Computed values

the reaction Co(tmeda)Cl2* → Co(CH3N(CH3)CH2CHN(CH3)CH3)Cl2* + H* on Si-terminated CoSi2(111) precovered with 6.1 I per nm² (1.49 nm² cell, tmeda: tetramethylethylenediamine) was studied in rev-vdW-DF2 (remark: this method missed its lab check on clean surfaces' barriers; an adsorbed state may be short-lived; the barrier may be too high, as the path starts above the reactants' lowest state; the layer rearranges into a higher form than its reference, and a lower one may exist; the search may have missed a lower arrangement of the layer), where its activation energy from the adsorbed reactant equals 2.31 eV.

Within HSE06 (partly with r²SCAN force constants) + T-matrix and Boltzmann transport, interstitial Ru in diamond cubic Si (Fd-3m) (neutral, 2 unpaired electrons, 1e20 defects/cm³) (remark: the same calculation in r2SCAN missed its lab check; leaves out scattering by the defect's spin or reorientation; from a small supercell, whose images affect the defect strongly) is found to have a reduction in lattice thermal conductivity at 300 K of 58 % and an excess thermal resistivity at 300 K of 8.0 m K/kW.